HfZr3S6 (C2/m), (010) surface / r2SCAN+rVV10 / surface energy γ: 0.93 J m⁻²
UH2Br2 (C2/m, no. 12) / r2SCAN+rVV10 / formation energy: -1.05 eV atom⁻¹
tetragonal Ag<sub>8</sub>Mg<sub>15</sub>Al<sub>8</sub>GeTe<sub>32</sub> (I-4) / r2SCAN / shear modulus: 13 GPa / Young modulus: 35 GPa
cubic Bi<sub>13</sub>O<sub>20</sub> (I23) / r2SCAN / formation energy: -1.25 eV atom⁻¹
orthorhombic CdAsI (Cmcm) / rev-vdW-DF2 / formation energy: -0.25 eV atom⁻¹
D019 Fe3Ge (P63/mmc), (21-30) surface / r2SCAN / surface energy γ: 1.70 J m⁻²
tetragonal Cu<sub>2</sub>MgGeSe<sub>4</sub> (I-4) / r2SCAN / formation energy: -0.58 eV atom⁻¹
tetragonal Fe<sub>3</sub>Co (P4/mmm) / r2SCAN (remark: 38% if the elements aren't told apart) / dominant facet family's share of the equilibrium crystal shape (ECS) area: 25 %
ThFe2Ge2 (I4/mmm), (103) surface, no spin / r2SCAN / vacuum work function: 4.28 eV
orthorhombic CaLa<sub>3</sub>Pt<sub>2</sub> (Pmc2<sub>1</sub>) / r2SCAN / compression modulus: 51 GPa
rhombohedral Nb<sub>6</sub>Ni<sub>6</sub>Zn (R-3m) / r2SCAN / compression modulus: 204 GPa
rhombohedral Ti<sub>5</sub>Sn<sub>2</sub>C<sub>3</sub> (R-3m) / r2SCAN+rVV10 / calculated density: 6.17 g/cm³ / energy above the lowest-energy combination of other phases: -1 meV atom⁻¹ / cohesive energy per atom: 6.36 eV atom⁻¹ / electronic density of states at the Fermi level N(E<sub>F</sub>): 0.33 per eV per atom
β-Ga2Se3 (Cc) / HSEsol / net spin moment: 0.00 μB/atom
MnInO3 (P63cm) / r2SCAN / calculated E<sub>g</sub>: 0.80 eV
orthorhombic TaGe(010) surface (Cmcm) / r2SCAN / surface energy γ: 1.37 J m⁻²
orthorhombic PbTi<sub>2</sub>O<sub>6</sub> (Pbcn) / r2SCAN / calculated E<sub>g</sub>: 2.25 eV
hexagonal VS (P6<sub>3</sub>/mmc), F<sub>i</sub> / r2SCAN (remark: with the framework broken) / E<sub>bind</sub> (single F interstitial): 0.59 eV
Li4Mn3Cl10 (Cm) / r2SCAN+U+rVV10 / calculated density: 2.58 g/cm³ / energy above the lowest-energy combination of other phases: 3 meV atom⁻¹
monoclinic TaSb<sub>3</sub>O<sub>8</sub>(001) surface (Pc) / r2SCAN (remark: may be polar) / surface energy γ: 1.22 J m⁻²
hexagonal Sc<sub>2</sub>MgN (P6<sub>3</sub>/mmc) / r2SCAN / elongation of the equilibrium crystal shape: 1 / flatness of the equilibrium crystal shape: 1.043 / dominant facet family's share of the equilibrium crystal shape (ECS) area: 34 % / surface energy weighted by Wulff facet area fractions: 1.22 J m⁻² / energy of formation of a 5 nm nanocrystal: -0.894 eV atom⁻¹ / particle sphericity from the Wulff construction: 0.93
monoclinic CuBSeS(010) surface (Cc) / r2SCAN / surface energy γ: 0.27 J m⁻²
scheelite-type BaWO4 (I41/a), element: O / PBEsol (remark: with PBEsol standing in) / largest ¹⁷O CSA span: 320 ppm
Ba2PrRuO6 (C2/m) / HSE06 (remark: 4f levels left out) / calculated direct band gap: 2.48 eV
SiSeS (P21/c) / HSE06 / calculated direct band gap: 3.77 eV